formula & space group & case & theory & computed bandgap [eV] \\
\hline
RhPtCu$_2$(11$\bar{2}$0) surface & R3m, #160 & 6.6 Å film & HSE06 & 0.0 \\